First-principles data

We ran LC-ωPBE on a Si dangling bond (backed by three O) near the interface of SiO2 on the polar faces of 4H-SiC (4.6 Å into the amorphous SiO2 from interface 1, the Si face, (0001), of 4H-SiC against SiO2, total charge 0, reaction: Si• + H2S → Si-SH + H) (remark: one path at one site in one model; an end point may not be fully relaxed; the path dips below its start; not checked against measurements) and found that its energy of the initial state relative to the neutral dangling bond alone and H2S in the gas is 0.31 eV.